We ran r2SCAN ΔSCF on r2SCAN+rVV10 geometries on a surface Ni atom (bonded to 9 Ni, and to N of the adsorbate; 0.1 Å above the adsorbate-free surface's top heavy atom) beside the adsorbed product of the step NH3 → NH2* + H* (NH3 dissociates at a bond to H) on pristine Ni(111) (coverage 1.20 × 10¹⁴ cm⁻²) (remark: the product may have lower forms; about the mean of a spin-split line) and found that its XPS chemical shift of Ni 2p3/2 from the substrate component is 0.18 eV, its Ni 2p3/2 XPS shift due to initial-state effects, measured from the substrate's own peak is -0.10 eV and its Ni 2p3/2 final-state shift vs. the substrate line is 0.28 eV.
When a surface Ni atom (bonded to 4 Si, and to Mg of the adsorbate; level with the adsorbate-free surface's top heavy atom) beside adsorbed MgCp2 (with a ligand detached from its metal) on bare NiSi (010) substrate (Pnma axes, b < a, c) (coverage 0.89 × 10¹⁴ cm⁻²) is calculated with r2SCAN ΔSCF on r2SCAN+rVV10 geometries (remark: its lab check passed, but had no case like this; the thin slab distorts; the surface is metastable, as it has a lower form; partly dissociated, with a bond stretched by over 18%; at best metastable, as a reacted form is lower), the XPS chemical shift of Ni 2p3/2 from the substrate component is -0.69 eV, the Ni 2p3/2 XPS shift due to initial-state effects, measured from the substrate's own peak is -0.79 eV and the Ni 2p3/2 final-state shift vs. the substrate line is 0.10 eV.
When a Ni atom (in C5H5Ni; bonded to 5 C, and to 3 O of the surface) of the adsorbed product of the step O-H* + NiCp2 → O-Ni(C5H5)* + CpH on hydroxylated α-Al₂O₃(0001) (15.3 bridging OH/nm²) (coverage 0.73 × 10¹⁴ cm⁻²) is calculated with HSE06 ΔSCF on r2SCAN+rVV10 geometries (remark: not checked against measurements; the product may have lower forms; about the mean of a spin-split line; functionals disagree widely; less sure for a transition metal in a compound), the XPS chemical shift of Ni 2p3/2 vs. Ni bonded to 4 C in Ni(CO)₄(g) is -2.57 eV.
We ran r2SCAN ΔSCF on r2SCAN+rVV10 geometries on a Ni atom (in C3NiO3; bonded to 3 C, and to N of the surface) of the adsorbed product of the step Ni(CO)4 → Ni(CO)3* + CO on (0001) face of beta-Si₃N₄ bearing 6.0 NH₂ and 6.0 NH species per square nanometre (coverage 0.67 × 10¹⁴ cm⁻²) (remark: not checked against measurements; the product may have lower forms; less sure for a transition metal in a compound) and found that its XPS chemical shift of Ni 2p3/2 vs. Ni bonded to 4 C in Ni(CO)₄(g) is -3.09 eV, its initial-state component of the Ni 2p3/2 binding energy shift with respect to Ni coordinated by 4 C atoms in gaseous Ni(CO)₄ is -2.24 eV and its core-hole screening part of the Ni 2p3/2 CLS relative to Ni coordinated to 4 C in an isolated Ni(CO)₄ molecule is -0.85 eV.